First-principles data

rhombohedral BiSbSe₃ (#160), two-dimensional (2D) nanosheet, 2-layer
functional: LDA
remark: doubtful
ionization potential: 5.5 eV

orthorhombic MnP (#62), (001)-oriented surface, 5.8 Å slab
functional: r²SCAN
remark: doubtful
work function: 5.1 eV

monoclinic TiAl₄ (#12)
functional: PBEsol
computed band gap: 0.0 eV

trigonal ordered Sc₀.₅Al₀.₅N (#156), substitutional S on the N site (SN) (next to 3 Al and 1 Sc), on 1 of 18 sublattice sites
functional: PBE
remark: doubtful
net spin moment of the cell: 0.007 μB
largest spin moment on one atom: 0.001 μB